cubic Cs2Sn2Se2S3 (space group P-43m)
functional: r2SCAN+rVV10
calculated smallest direct gap: 2.10 eV

orthorhombic AuCOCl (space group Cmcm)
functional: r2SCAN+rVV10
bulk modulus B0: 12 GPa

NiOsAl2 (space group P4/mmm), no spin
functional: DFT (r2SCAN)
heat of formation: -0.59 eV per atom

monoclinic GaSe (space group C2/m)
functional: HSE06+D3
calculated Eg: 2.38 eV
measured: GaSe (phase not stated): band gap = 2.02 eV (298 K)